DFT results

the reaction Al(C2H5)* + H* → Al* + C2H6* on Al/Cu-terminated η2-CuAl(001) (axes b < c < a); harmonic transition-state theory on optB88-vdW//rev-vdW-DF2 (remark: the same calculation in rev-vdW-DF2 missed its lab check on barriers; a lower minimum lies just before the saddle); 200 °C forward rate constant per site at unit coverages, log10(k/s⁻¹): -1.9; 300 °C forward rate constant per site at unit coverages, log10(k/s⁻¹): 0.6; 400 °C forward rate constant per site at unit coverages, log10(k/s⁻¹): 2.4
O vacancy with added OH near the interface of SiO2 on Si0.75Ge0.25(001) strained to Si, 0.3 Å from interface 1 on the Si0.75Ge0.25 side; HSE06 hybrid DFT (remark: one site in one model); total spin magnetic moment (q = +1): 0.00 μ_B